DFT results

formic acid (CH2O2) (Pna21) by r²SCAN+rVV10 => volume 9.1 Å3/atom
Sc₄Ir₂ZnGa (R3̄m) by r²SCAN => gallium 4s occupation number per atom 1.3, occupied Ga 4s band center relative to the Fermi level -6.83 eV, gallium 4p occupation number per atom 2.7, occupied Ga 4p band center relative to the Fermi level -2.68 eV
ScMg₆Zn₆ (Immm) by r²SCAN => unscreened Drude plasma frequency ħω_p 4.83 eV, minimum principal-axis bare plasma energy ħω_p,min 4.05 eV, lowest plasmon excitation energy 12.15 eV, −ε′/ε″ (633 nm) 0.66, solar absorptance at zero transmittance 26 %, light transmittance τ_v of a 10 nm layer 13 %
C13H12F3IN2 (P-1) by r²SCAN+rVV10 => carbon 2p occupation number per atom 2.7, VBM-referenced center of mass of the occupied C 2p partial DOS -5.52 eV, hydrogen 1s occupation number per atom 0.7, VBM-referenced center of mass of the occupied H 1s partial DOS -5.88 eV, nitrogen 2p occupation number per atom 3.3, VBM-referenced center of mass of the occupied N 2p partial DOS -4.23 eV
CuPdBr4 (C2/m) by r²SCAN+U+rVV10 => net magnetic moment μ 0.00 μB/atom
Fr₂PbPoSe (P2₁/m) by r²SCAN+rVV10 => ⟨q_Bader⟩(Fr) 0.76 e, ⟨q_Bader⟩(Pb) 0.52 e, ⟨q_Bader⟩(Po) -0.91 e, ⟨q_Bader⟩(Se) -1.13 e
Na₃Hg₂F₈ (C2/m) by r²SCAN => DOS(E_F) 0.41 per eV per atom
MgMn3C (P4mm) by r²SCAN => elastic shear modulus 73.3 GPa, elastic modulus (E) 175 GPa, Poisson's ratio 0.19, ρ_calc 4.99 g/cm3, K 93.9 GPa, Ranganathan–Ostoja-Starzewski anisotropy index 0.02
LaSc₃Ag₄ (P4/mmm) by r²SCAN => bulk modulus 76 GPa
Ce8CN3Cl4 (R-3m) by r²SCAN => formation energy -1.68 eV atom⁻¹
Sr₂CuF₆ (Pba2) by r²SCAN shifted to the HSE06 gap => index of refraction for a-polarized light (589 nm) 1.45, index of refraction along b at a wavelength of 589 nm 1.45, refractive index n_c at 589 nm 1.46
Sc₄Pt₃Sn (R3̄m) by r²SCAN => volume 18.8 Å3/atom
C₈H₁₄N₄O (P1̄) by r²SCAN+rVV10 => elastic constant C44 4.5 GPa, elastic constant C55 8.0 GPa, elastic constant C66 8.1 GPa, elastic constant C14 -1.1 GPa, elastic constant C15 2.7 GPa, elastic constant C16 -4.9 GPa
Ta₂NbZn (P2₁/m) by r²SCAN => interband part of Im ε(ω) at a photon energy of 0.5 eV 115, interband part of Im ε(ω) at a photon energy of 0.75 eV 76, interband part of Im ε(ω) at a photon energy of 1 eV 47, interband part of Im ε(ω) at a photon energy of 1.25 eV 38, interband part of Im ε(ω) at a photon energy of 1.5 eV 25, interband part of Im ε(ω) at a photon energy of 2 eV 18
YAgTe₂ (P2₁/c) by r²SCAN+rVV10 => formation energy -1.03 eV atom⁻¹
ZnInGa2 (P21/m) by r²SCAN => absolute value of eQV_zz/h at the indium nucleus 131 MHz, highest-frequency In NQR line 20.7 MHz, electric field gradient (EFG) V_zz at gallium nuclei 2.01 ×10²¹ V/m², Ga quadrupolar asymmetry parameter η_Q 0.14, absolute value of eQV_zz/h at the gallium nucleus 8.32 MHz, highest-frequency Ga NQR line 4.17 MHz
CoMoPoO₆ (P2₁2₁2) by r²SCAN+U+rVV10 => electric field gradient (EFG) V_zz at cobalt nuclei -6.25 ×10²¹ V/m², Co quadrupolar asymmetry parameter η_Q 0.47, absolute value of eQV_zz/h at the cobalt nucleus 63.5 MHz, highest-frequency Co NQR line 13.3 MHz, electric field gradient (EFG) V_zz at molybdenum nuclei -11.3 ×10²¹ V/m², Mo quadrupolar asymmetry parameter η_Q 0.19
Ni3Ir (I4/mmm) by r²SCAN => closest Ni–Ir contact distance 2.53 Å, shortest Ni–Ni distance 2.53 Å
Ba₄RhNBr₂ (P2/m) by r²SCAN+rVV10 => DOS effective mass m_d* of the conduction band 0.67 mₑ, conduction-band effective DOS at 300 K 1.4e+19 cm^-3, energy of the next conduction band above the lowest one 1.19 eV, hole effective mass m_h* 1.2 mₑ, hole DOS effective mass 1.8 mₑ, N_v at 300 K 6e+19 cm^-3
FeSeO₄·H₂O (C2/c) by r²SCAN+U => oxygen 2p occupation number per atom 5.0, VBM-referenced center of mass of the occupied O 2p partial DOS -4.51 eV
ordered PtGe₀.₅Si₀.₅ (Pmc2₁) by r²SCAN => CIELAB lightness 73, redness (a*) 2, b* value -5, C* 5
Sr₂Ni₂Ir (Immm) by r²SCAN => Drude plasma frequency 3.58 eV, √⟨v_F²⟩ 4.24 ×10⁵ m/s, interconnect figure of merit ρλ 18.6 ×10⁻¹⁶ Ω m², ω_p,min 1.18 eV, ħω_p (max) 5.35 eV, resistivity × MFP along the best axis 8.52 ×10⁻¹⁶ Ω m²
Ti₃Ga₂Al₃ (Pmmm) by r²SCAN => volume 15.6 Å3/atom
C8H12Br4Se (P-1) by HSE06 => calculated direct band gap 3.43 eV, calculated energy gap including spin-orbit interaction 3.30 eV
Ba₂CaIr (Immm) by r²SCAN+rVV10 => DOS(E_F) 0.52 per eV per atom
ZnInGaS₄ (I4̄) by r²SCAN + SOC => spin-orbit split-off energy 0.073 eV, spin splitting of the valence band 0.00 meV, spin-orbit-induced spin splitting in the conduction band 0.00 meV
Sc₆PdP₂S₃ (C2/m) by r²SCAN => closest Sc–S contact distance 2.58 Å, closest Sc–P contact distance 2.61 Å, closest Sc–Pd contact distance 2.68 Å
YIr2 (P63/mmc) by r²SCAN => Drude plasma frequency 1.74 eV, √⟨v_F²⟩ 3.19 ×10⁵ m/s, interconnect figure of merit ρλ 55.5 ×10⁻¹⁶ Ω m², ω_p,min 1.46 eV, ħω_p (max) 2.20 eV, resistivity × MFP along the best axis 37.7 ×10⁻¹⁶ Ω m²
Na₂PSe₂S (C2/m) by r²SCAN+rVV10 => ⟨q_Bader⟩(Na) 0.86 e, ⟨q_Bader⟩(P) 0.75 e, ⟨q_Bader⟩(Se) -0.74 e, ⟨q_Bader⟩(S) -0.98 e
Er2S3 (P21/m) by r²SCAN => elastic shear modulus 35.6 GPa, elastic modulus (E) 93.1 GPa, Poisson's ratio 0.31, ρ_calc 6.38 g/cm3, K 79.8 GPa, Ranganathan–Ostoja-Starzewski anisotropy index 0.58 [expt.: Er2S3 (monoclinic, P21/m): density = 6.21 g/cm³ (theoretical density)]
C₁₆H₁₆F₃NO₄ (P1̄) by r²SCAN+rVV10 => nitrogen 2p occupation number per atom 3.1, VBM-referenced center of mass of the occupied N 2p partial DOS -5.84 eV, fluorine 2p occupation number per atom 5.1, VBM-referenced center of mass of the occupied F 2p partial DOS -6.98 eV
SrCuGa₃ (I4mm) by r²SCAN => absolute value of eQV_zz/h at the copper nucleus 6.29 MHz, highest-frequency Cu NQR line 3.15 MHz